Calculated properties

When hexagonal Cu2SbBi (P-6m2, hexagonal) is calculated with DFT (LDA), the density of states within about 0.2 eV of the Fermi level is 0.419 states/eV per atom and the mean Fermi velocity is 8.185 10⁵ m/s.

We ran DFT-PBEsol on rhombohedral Ga3Al2P3As2 (R3m, rhombohedral) and found that its lowest optical phonon at the zone centre (negative if imaginary) is 53.96 cm⁻¹.

When orthorhombic MoAg (Cmmm, orthorhombic) ((100) biaxial strain, ε = +2%) is calculated with MACE-MPA-0 (machine-learned potential), the lowest optical phonon at the zone centre (negative if imaginary) is 69.88 cm⁻¹.

We ran MACE-MPA-0 (machine-learned potential) on monoclinic Sc5Al3N8 (P2/m, monoclinic) (Pm ordering, 54% unlike pairs) and found that its bulk modulus is 171 GPa.